First-principles data

At the DFT-r2SCAN level, neutral interstitial Cl in KNiIrCl6 (space group P312) (27-atom cell, from the pure elements) shows a formation energy of 0.82 eV.
At the DFT-r2SCAN level, a (110)-oriented surface of Ti4Ru5Sn (space group P4/mmm) (6.5 Å film) shows a density of states within about 0.2 eV of the Fermi level of 0.696 states/eV per atom.
At the DFT-PBEsol level, an ultrathin sheet of WMoSeTe3 (remark: doubtful) shows an electron affinity of 3.87 eV.
According to optPBE-vdW, CoRhAs2P2 (space group Pc) (remark: doubtful: it includes the strain energy of another functional's geometry) has a formation energy of -0.44 eV/atom.
At the DFT-PBEsol level, a (100)-oriented surface of CaCu2GaGe (space group Imm2) (12.0 Å film) shows a work function of 3.57 eV.
According to RS-DDH, Cu incorporated on the Mo sublattice in zirconium molybdate (space group P-3m1) (25% Cu) has a calculated gap between filled and empty levels of 1.921 eV, a net spin moment of the cell of 2.995 μB and a largest spin moment on one atom of 0.873 μB.
At the DFT-PBEsol level, Hf3Ir3Co3Al2In (space group Imm2) shows a formation energy of -0.66 eV/atom.
According to DFT-PBEsol, Cu4SnSiTe6 (space group Cm) has a formation energy of -0.04 eV/atom.